free-standing ZrO2 slab (parent phase: non-polar orthorhombic Pbcn, orientation: (001), cation layers: 6), 5.0 x 5.6 x 5.2 Å reference cell for hkl, uncovered surfaces
functional: r²SCAN on r²SCAN+rVV10 geometries
remark: not checked against measurements
energy of the crystal that it was cut from relative to the bulk monoclinic (P21/c) phase: 125.9 meV per cation